Simulation summary

formula & space group & case & functional & result \\
\hline
Mo & Im-3m & interstitial N at the 1/2⟨111⟩ edge dislocation, Burgers vector 1/2⟨111⟩, line along ⟨112⟩, glide plane (110), one defect per 7.7 Å of line & PBEsol & N nearest-neighbour distance at the dislocation core 2.03 angstrom; Löwdin charge on N at the dislocation core -0.65 e; distance from the dislocation core center to the most stable site 1.5 angstrom; excess Voronoi volume of its most stable site in the clean dislocation core 5.1 % \\
iridium (Ir) & #225 & N on an interstitial site at the 90° (edge) 1/2⟨110⟩ dislocation, b = 1/2⟨110⟩, line direction ⟨112⟩, slip plane (111), defect spacing of 9.4 Å along the line & PBEsol & N nearest-neighbour distance at the dislocation core 1.92 angstrom; Löwdin charge on N at the dislocation core -0.60 e; distance from the dislocation core center to the most stable site 3.3 angstrom; excess Voronoi volume of its most stable site in the clean dislocation core 6.2 % \\
Al & Fm-3m & interstitial N at the 1/2⟨110⟩ edge dislocation, Burgers vector 1/2⟨110⟩, line along ⟨112⟩, glide plane (111), one defect per 9.8 Å of line & PBEsol & bulk value of the shortest N bond length 1.87 angstrom; Löwdin atomic charge on N (bulk) -0.94 e \\
nickel (Ni) & #225 & N on an interstitial site at the 90° (edge) 1/2⟨110⟩ dislocation, b = 1/2⟨110⟩, line direction ⟨112⟩, slip plane (111), defect spacing of 8.7 Å along the line & RPBE & bulk value of the shortest N bond length 1.85 angstrom; Löwdin atomic charge on N (bulk) -0.92 e; local magnetic moment of N in the bulk host (Hirshfeld partitioning) 0.01 Bohr magnetons \\
silicon carbide (SiC) & #186 & N_C at a 90° C-core Shockley partial on the (0001) basal plane, 4H polytype, Burgers vector 1/3⟨1-100⟩, line along ⟨11-20⟩, glide plane (0001), core structure: glide set, with the double-period reconstruction, one defect per 12.3 Å of line & r2SCAN & shortest interatomic distance to N at the core in charge state +1 1.82 angstrom; Löwdin atomic charge of N at the dislocation core (defect charge state +1) -0.89 e; separation between the most favourable binding site and the centre of the dislocation core in charge state +1 3.2 angstrom; Voronoi excess volume, before segregation, of its most favourable core site at charge +1 -7.0 % \\
C & Fd-3m & N on C's site at the 30° Shockley partial, Burgers vector 1/6⟨112⟩, line along ⟨110⟩, glide plane (111), core structure: glide set, with its core atoms paired along the line, one defect per 10.1 Å of line & r2SCAN & shortest interatomic distance to N at the core in charge state 0 1.44 angstrom; Löwdin atomic charge of N at the dislocation core (defect charge state 0) -0.24 e; Hirshfeld magnetic moment of N at the dislocation core in charge state 0 0.05 Bohr magnetons; separation between the most favourable binding site and the centre of the dislocation core in charge state 0 0.9 angstrom; Voronoi excess volume, before segregation, of its most favourable core site at charge 0 5.1 % \\
Si & Fd-3m & interstitial N at the 30° Shockley partial, Burgers vector 1/6⟨112⟩, line along ⟨110⟩, glide plane (111), core structure: glide set, with its core atoms paired along the line, one defect per 15.4 Å of line & r2SCAN & shortest interatomic distance to N at the core in charge state 0 1.74 angstrom; Löwdin atomic charge of N at the dislocation core (defect charge state 0) -0.93 e; Hirshfeld magnetic moment of N at the dislocation core in charge state 0 0.03 Bohr magnetons; separation between the most favourable binding site and the centre of the dislocation core in charge state 0 0.8 angstrom; Voronoi excess volume, before segregation, of its most favourable core site at charge 0 1.3 % \\